First-principles data

Q: What does r2SCAN+rVV10 give for Sb2Te3 (space group R-3m, No. 166) (ε_biax = -1.5% in the (0001) plane, all other strains zero)?
A: The energy relative to the unstrained cell is 4.879 meV/atom and the mean in-plane stress, positive in tension is -1.572 GPa.

Task: estimate the non-SCC DFTB (tight binding) result for low cristobalite (SiO2) ((001) biaxial strain, ε = +1.2%).
Answer: energy relative to the unstrained cell 0.848 meV/atom and mean in-plane stress, positive in tension 0.833 GPa

Task: estimate the rigid-ion Morse (force field) result for Mg7ZnO8 (space group Cmmm, No. 65) (uniaxial [100] strain of -1.5%).
Answer: energy relative to the unstrained cell 1.785 meV/atom and uniaxial stress, positive in tension -4.068 GPa

Q: What does r2SCAN meta-GGA give for In6WO12 (space group R-3, No. 148) (uniaxial [1-100] strain of +0.5%)?
A: The energy relative to the unstrained cell is 0.119 meV/atom and the uniaxial stress, positive in tension is 0.793 GPa.